First-principles data

(-111) surface of monoclinic HfO2, originally clean, then Br-substituted (O replaced by 2 Br, 3.1 per nm²), recoil ejection of Hf from the surface, kick along the outward normal to the Hf atom, which has 5 Hf-O and 2 Hf-Br bonds to the surface and lies 2.43 Å below the highest atom, 1.31 nm² cell at 0 K, one trajectory after a recoil of 18.24 eV by r2SCAN molecular dynamics (remark: may be off, as the trajectory didn't conserve energy well) -> ΔE_pot(t = 13.35 fs) 2.09 eV, ΔE_pot(t = 24.68 fs) 4.85 eV, ΔE_pot(t = 40.73 fs) 6.74 eV, ΔE_pot(t = 58.73 fs) 8.58 eV, ΔE_pot(t = 85.73 fs) 11.32 eV, ΔE_pot(t = 121.73 fs) 12.28 eV
initially clean Cu(110) surface with H at a coverage of 1.4 × 10¹⁴ cm⁻², recoil ejection of CuH from the surface, kick along the outward normal to the group CuH as a whole with ligands that it shared with its neighbours, which has 7 Cu-Cu and 2 H-Cu bonds to the surface and whose Cu lies 0.51 Å below the highest atom, 0.72 nm² cell at 0 K, one trajectory after a recoil of 4.787 eV by r2SCAN molecular dynamics -> ΔE_pot(t = 13.99 fs) 0.46 eV, ΔE_pot(t = 29.39 fs) 1.26 eV, ΔE_pot(t = 44.79 fs) 1.97 eV, ΔE_pot(t = 64.16 fs) 2.67 eV, ΔE_pot(t = 88.36 fs) 3.26 eV, ΔE_pot(t = 115.86 fs) 3.70 eV
bare W(110), one impact of a neutral 50 eV Ar atom, incident at 30° from the normal, on a line that passes 1.73 Å from W at the top and 0.96 Å from W at the top, slab at 0 K, depths below the host's highest atom, negative above it by r2SCAN molecular dynamics (remark: one trajectory, not a mean) -> ΔE_pot(t = 0.8 fs) -0.03 eV, ΔE_pot(t = 5 fs) -0.02 eV, ΔE_pot(t = 9.2 fs) 0.10 eV, ΔE_pot(t = 13.4 fs) 0.62 eV, ΔE_pot(t = 17.6 fs) 1.91 eV, ΔE_pot(t = 21.9 fs) 5.83 eV
initially clean Si(100)-p(2×2) buckled-dimer surface with Cl at a coverage of 10.2 × 10¹⁴ cm⁻², one impact of a neutral 25 eV Xe atom, incident along the normal, aimed at a point 0.1 Å from the highest Si atom, on a line that passes 1.85 Å from Cl 1.0 Å above the top and 0.10 Å from Si at the top, slab at 0 K, depths below the host's highest atom, negative above it by r2SCAN molecular dynamics (remark: one trajectory, not a mean) -> ΔE_pot(t = 1.3 fs) -0.02 eV, ΔE_pot(t = 11.6 fs) 0.06 eV, ΔE_pot(t = 22.3 fs) 0.75 eV, ΔE_pot(t = 33.5 fs) 3.53 eV, ΔE_pot(t = 46 fs) 8.41 eV, ΔE_pot(t = 51.9 fs) 9.96 eV
CH3-functionalized amorphous SiO2 (4.1 Si-CH3 per nm²), one impact of a neutral 25 eV H atom, incident along the normal, on a line that passes 0.98 Å from H 1.2 Å above the top and 1.54 Å from H 1.4 Å above the top, slab at 0 K, depths below the host's highest atom, negative above it by r2SCAN molecular dynamics (remark: one trajectory, not a mean; a learned potential made the glass) -> ΔE_pot(t = 0.1 fs) -0.02 eV, ΔE_pot(t = 1 fs) -0.01 eV, ΔE_pot(t = 2 fs) 0.09 eV, ΔE_pot(t = 2.9 fs) 0.53 eV, ΔE_pot(t = 3.8 fs) 1.45 eV, ΔE_pot(t = 4.7 fs) 1.81 eV
HF-modified Ge(100) (6.3 HF nm⁻² added to the bare p(2×2) buckled-dimer surface), recoil ejection of HF from the surface, kick along the outward normal to the group HF as a whole, which has no covalent bonds to the surface and whose F is outermost, 1.28 nm² cell at 0 K, one trajectory after a recoil of 1.415 eV by r2SCAN molecular dynamics (remark: may be off, as the trajectory didn't conserve energy well) -> ΔE_pot(t = 136.3 fs) 0.68 eV, ΔE_pot(t = 163.3 fs) 0.84 eV, ΔE_pot(t = 191.8 fs) 0.80 eV
chlorinated α-Al2O3(0001), with 5.1 terminal Cl and 5.1 bridging OH per nm², recoil ejection of AlCl from the surface, kick along the outward normal to the group fragment of 1 Al and 1 Cl as a whole, which has 3 Al-O bonds to the surface and whose Al lies 2.09 Å below the highest atom, 1.37 nm² cell at 0 K, one trajectory after a recoil of 20.64 eV by r2SCAN molecular dynamics -> ΔE_pot(t = 6.78 fs) 1.82 eV, ΔE_pot(t = 13.74 fs) 4.87 eV, ΔE_pot(t = 21.14 fs) 7.91 eV, ΔE_pot(t = 30.76 fs) 11.08 eV, ΔE_pot(t = 41.26 fs) 12.65 eV, ΔE_pot(t = 53.26 fs) 13.73 eV
NH2- and NH-containing a-Si3N4 in a rearranged atomic configuration, one impact of a neutral 25 eV He atom, incident along the normal, on a line that passes 1.12 Å from N 4.2 Å below the top and 0.41 Å from Si 5.2 Å below the top, slab at 0 K, depths below the host's highest atom, negative above it by r2SCAN molecular dynamics (remark: the pseudopotentials make the closest collision's repulsion too low; one trajectory, not a mean; a learned potential made the glass) -> ΔE_pot(t = 11.7 fs) 2.28 eV, ΔE_pot(t = 13.7 fs) 6.32 eV, ΔE_pot(t = 17 fs) 13.87 eV, ΔE_pot(t = 21.9 fs) 6.48 eV, ΔE_pot(t = 31.2 fs) 8.29 eV, ΔE_pot(t = 44 fs) 6.48 eV
Si0.5Ge0.5(100)-(2×1), with one H on each dimer atom, then modified (added O: 3.3 per nm²), recoil ejection of SiO2 from the surface, kick along the outward normal to the group SiO2 as a whole with ligands that it shared with its neighbours, which has 1 Si-Ge, 1 Si-O and 2 O-Si bonds to the surface and whose Si lies 2.69 Å below the highest atom, 1.22 nm² cell at 0 K, one trajectory after a recoil of 16.15 eV by r2SCAN molecular dynamics -> ΔE_pot(t = 83.02 fs) 8.13 eV, ΔE_pot(t = 100.85 fs) 8.67 eV, ΔE_pot(t = 123.35 fs) 10.77 eV, ΔE_pot(t = 157.85 fs) 10.94 eV
bare (110) face of Mo, one impact of a neutral 25 eV Kr atom, incident along the normal, on a line that passes 0.87 Å from Mo at the top and 0.84 Å from Mo 2.1 Å below the top, slab at 0 K, depths below the host's highest atom, negative above it by r2SCAN molecular dynamics (remark: one trajectory, not a mean) -> ΔE_pot(t = 51.2 fs) 8.13 eV, ΔE_pot(t = 77 fs) 10.98 eV, ΔE_pot(t = 104.4 fs) 12.54 eV, ΔE_pot(t = 130.3 fs) 15.17 eV, ΔE_pot(t = 179.2 fs) 12.03 eV, ΔE_pot(t = 203.5 fs) 10.30 eV
bare MgO(100), one impact of a neutral 25 eV H atom, incident along the normal, aimed at a point 0.1 Å from the highest Mg atom, on a line that passes 0.10 Å from Mg at the top and 0.09 Å from O 2.1 Å below the top, slab at 0 K, depths below the host's highest atom, negative above it by r2SCAN molecular dynamics (remark: the pseudopotentials make the closest collision's repulsion too high; one trajectory, not a mean) -> ΔE_pot(t = 0.1 fs) -0.04 eV, ΔE_pot(t = 1 fs) -0.09 eV, ΔE_pot(t = 1.9 fs) -0.13 eV, ΔE_pot(t = 2.9 fs) 0.88 eV, ΔE_pot(t = 3.9 fs) 11.72 eV, ΔE_pot(t = 4.4 fs) 23.62 eV
TiN(100) after 8.4 per nm² N-to-2 O replacements on the bare surface, recoil ejection of O from the surface, kick along the outward normal to the O atom, which has 3 O-Ti bonds to the surface and lies 0.21 Å below the highest atom, 0.71 nm² cell at 0 K, one trajectory after a recoil of 11.51 eV by r2SCAN molecular dynamics -> ΔE_pot(t = 48.95 fs) 9.20 eV, ΔE_pot(t = 63.02 fs) 9.28 eV
initially clean Al(100) surface with F at a coverage of 6.3 × 10¹⁴ cm⁻², recoil ejection of F from the surface, kick along the outward normal to the F atom, which has 1 F-Al bond to the surface and is outermost, 1.27 nm² cell at 0 K, one trajectory after a recoil of 8.199 eV by r2SCAN molecular dynamics -> ΔE_pot(t = 6.16 fs) 1.84 eV, ΔE_pot(t = 13.51 fs) 3.81 eV, ΔE_pot(t = 21.03 fs) 5.04 eV, ΔE_pot(t = 32.28 fs) 6.13 eV, ΔE_pot(t = 45.99 fs) 6.55 eV, ΔE_pot(t = 58.79 fs) 6.53 eV